* reaction Ru(cyclo[C(C(CH3)2)CHCHC(CH3)CHCH])(tmm)* → Ru(tmm)* + cyclo[C(C(CH3)2)CHCHC(CH3)CHCH]* on Ru(0001), tmm: trimethylenemethane: harmonic transition-state theory on optB88-vdW//rev-vdW-DF2 (remark: the same calculation in rev-vdW-DF2 missed its lab check on barriers) log10 of the forward rate constant in s⁻¹ (200 °C) 4.0, log10 of the forward rate constant in s⁻¹ (300 °C) 5.4, log10 of the forward rate constant in s⁻¹ (400 °C) 6.4, log10 of the backward rate constant in s⁻¹ (300 °C, per site at unit coverages) 1.9
* Rh(211): cyclo[C(CHCH₃)CHCHCHCH]* → cyclo[C(CHCH₂)CHCHCHCH]* + H*: harmonic transition-state theory on optB88-vdW//rev-vdW-DF2 (remark: the same calculation in rev-vdW-DF2 missed its lab check on barriers) log10 of the forward rate constant in s⁻¹ (200 °C) 8.6, log10 of the forward rate constant in s⁻¹ (300 °C) 9.3, log10 of the forward rate constant in s⁻¹ (400 °C) 9.8, log10 of the backward rate constant in s⁻¹ (300 °C, per site at unit coverages) 6.0, log10 of the reaction probability per collision from the gas (300 °C) 0.0
* the reaction SiN(CH3)2* → N(CH3)2* + Si* on Mo(110): harmonic transition-state theory on optB88-vdW//rev-vdW-DF2 (remark: the same calculation in rev-vdW-DF2 missed its lab check on barriers) log10 of the forward rate constant in s⁻¹ (200 °C) 6.8, log10 of the forward rate constant in s⁻¹ (300 °C) 7.7, log10 of the forward rate constant in s⁻¹ (400 °C) 8.4, log10 of the backward rate constant in s⁻¹ (300 °C, per site at unit coverages) 5.6
* dissociation of cyclo[CH(O)CH₂CH₂CHCHCH₂CH₂CH]* into COD* and O* on the Ir(211) surface, cod: 1,5-cyclooctadiene: harmonic transition-state theory on rev-vdW-DF2 (remark: this method missed its lab check on barriers) log10 of the forward rate constant in s⁻¹ (200 °C) 3.2, log10 of the forward rate constant in s⁻¹ (300 °C) 5.1, log10 of the forward rate constant in s⁻¹ (400 °C) 6.4, log10 of the backward rate constant in s⁻¹ (300 °C, per site at unit coverages) -3.8